r2SCAN+U predicts that Sr3Ga2P4 in C2/c has a shear modulus of 32 GPa and a Young's modulus of 79 GPa.